formula & symmetry & case & theory & result \\
\hline
Ta4Si3P & R-3m & - & DFT-r2SCAN & density of states within about 0.2 eV of the Fermi energy 0.351 states/eV per atom \\
rhombohedral LuLa$_{3}$Ba$_{3}$O$_{9}$ & R3, No. 146 & - & SevenNet-l3i5 (machine-learned potential) & atomic volume 19.3 Å3/atom \\
rhombohedral TiSHI & R3m, No. 160 & - & rVV10 & m$_{h}$* (harmonic average over directions) 2.178 m0; arithmetic mean of the Voigt and Reuss shear moduli 23.73 GPa; aggregate Young's modulus Y (VRH) 60.95 GPa; elastic tensor component C$_{11}$ 143.3 GPa; elastic tensor component C$_{12}$ 46.63 GPa \\
monoclinic Al$_{4}$GaSc$_{3}$N$_{8}$ & Cm, No. 8 & +2% biaxial strain in (010), no Poisson relaxation & DFT-PBEsol & effective mass of electrons 0.32 m0 \\